Computed values

r2SCAN+U shifted to the HSE06 gap gives Co2CrTi3(PO4)6 (space group R3) an index of refraction at 589 nm for light polarized perpendicular to the c-axis of 1.83 and a RI at 589 nm (along c) of 1.65.